| Crystal | Space group | System | Method | Remark | Spin-up minus spin-down p occupation in the atom's PAW sphere [electrons] |
|---|---|---|---|---|---|
| quartz (SiO2) | P3_221, #154 | H_i, charge 0, spin 1/2, about C2 symmetry, nucleus: O with 2 Si at 1.61 Å, 2.36 Å from the atom with the most spin, mean of 2 alike | HSE06 | this charge is never the stable one | 0.018 |
| monoclinic HfO2 | P21/c | N on O's site next to interstitial F, charge -1, spin 1/2, on the O site with 3 Hf at a mean 2.08 Å, about C1 symmetry, nucleus: O with 4 Hf at 2.12 to 2.29 Å, 2.65 Å from the atom with the most spin | HSE06 | this charge is never the stable one | 0.017 |
| beta-Si3N4 | - | O_i-H_i, charge 0, spin 1/2, about C1 symmetry, nucleus: N with 3 Si at 1.75 to 1.77 Å, 2.16 Å from the atom with the most spin | HSE06 | this charge is never the stable one | 0.224 |
| α-Al2O3 | R-3c | C on O's site, charge +3, spin 1/2, about C1 symmetry, nucleus: O with 4 Al at 1.85 to 2.00 Å, 2.51 Å from the atom with the most spin | HSE06 | - | 0.030 |